With HSE06 on r²SCAN+rVV10 geometries, we obtain for antipolar orthorhombic (Pbca) HfO2 with Sc on 3.12% of the cation sites and P on 3.12% of the cation sites (stress-free, one quasi-random Hf30ScPO64 cell) (remark: not checked against measurements) an offset of the highest occupied level from that of the polar Pca2_1 phase, aligned at the anions of -0.01 eV and a CBM relative to the polar Pca21 phase's CBM, anion-aligned of -0.16 eV.

Calculations on O-deficient, Sc-doped monoclinic Hf0.25Zr0.75O2 (P21/c), 12.5% of cation sites holding Sc and 3.12% of O sites empty for charge neutrality (fully relaxed, single Zr21Hf7Sc4O62 SQS) with HSE06 on r²SCAN+rVV10 geometries (remark: not checked against measurements) yield an offset of the highest occupied level from that of the polar Pca2_1 phase, aligned at the anions of 0.01 eV and a CBM relative to the polar Pca21 phase's CBM, anion-aligned of -0.19 eV.

With HSE06 on r²SCAN+rVV10 geometries, we obtain for tetragonal (P42/nmc) Hf0.5Zr0.5O2 with Tm on 12.5% of the cation sites and compensating vacancies on 3.12% of the O sites (stress-free, one quasi-random Hf14Zr14Tm4O62 cell) (remark: not checked against measurements; 4f levels left out) an offset of the highest occupied level from that of the polar Pca2_1 phase, aligned at the anions of 0.02 eV and a CBM relative to the polar Pca21 phase's CBM, anion-aligned of 0.28 eV.

Calculations on vacancy-compensated Sr-doped Hf0.25Zr0.75O2 in the antipolar Pbca structure, 6.25% Sr on cation sites, 3.12% V_O on O sites (fully relaxed, single Zr23Hf7Sr2O62 SQS) with HSE06 on r²SCAN+rVV10 geometries (remark: not checked against measurements) yield an offset of the highest occupied level from that of the polar Pca2_1 phase, aligned at the anions of -0.11 eV and a CBM relative to the polar Pca21 phase's CBM, anion-aligned of 0.15 eV.

Calculations on lanthanum-doped tetragonal Hf0.25Zr0.75O2 (space group P42/nmc) with La on 6.25% of its cation sites and compensating vacancies on 1.56% of its O sites (fully relaxed, single Zr23Hf7La2O63 SQS) with HSE06 on r²SCAN+rVV10 geometries (remark: not checked against measurements) yield an offset of the highest occupied level from that of the polar Pca2_1 phase, aligned at the anions of -0.07 eV and a CBM relative to the polar Pca21 phase's CBM, anion-aligned of 0.50 eV.

Calculations on non-polar orthorhombic (Pbcn) HfO2 with Al on 12.5% of the cation sites and W on 6.25% of the cation sites (stress-free, one quasi-random Hf26Al4W2O64 cell) with HSE06 on r²SCAN+rVV10 geometries (remark: not checked against measurements) yield an offset of the highest occupied level from that of the polar Pca2_1 phase, aligned at the anions of -0.07 eV and a CBM relative to the polar Pca21 phase's CBM, anion-aligned of 0.15 eV.

Calculations on antipolar orthorhombic (Pbca) ZrO2 with Sc on 3.12% of the cation sites and V on 3.12% of the cation sites (stress-free, one quasi-random Zr30ScVO64 cell) with HSE06 on r²SCAN+rVV10 geometries (remark: not checked against measurements) yield an offset of the highest occupied level from that of the polar Pca2_1 phase, aligned at the anions of -0.14 eV and a CBM relative to the polar Pca21 phase's CBM, anion-aligned of -0.18 eV.